First-principles data

| formula | case | method | remark | result |
|---|---|---|---|---|
| gas-phase reaction ReO3(OEt) → ReO3 + OEt | - | PBE0-D3(BJ) | not checked against measurements | bond dissociation enthalpy (BDE) at 298 K 393.2 kJ mol⁻¹; reaction entropy at 298 K and 1 bar 182 J/(mol K) |
| bare Co(0001) versus amorphous SiO2 with 4.1 OH per nm² | initial uptake of dicarbonyl(methylcyclopentadienyl)(nitrosyl)molybdenum with no inhibitor, precursor at 10 Pa | transition-state theory on r2SCAN+rVV10 (no better than guessing on published processes) | this method missed its lab check on sticking probabilities; first steps on ideal surfaces, not a film's selectivity; one patch of a glass that a learned potential made; the slab has a lower form; this approach missed its lab check on selectivity; uptake on Co(0001) may be too high | log10[uptake rate on Co(0001) / uptake rate on SiO2] at 150 °C 13.4; log10[uptake rate on Co(0001) / uptake rate on SiO2] at 250 °C 11.8; log10[uptake rate on Co(0001) / uptake rate on SiO2] at 350 °C 10.7 |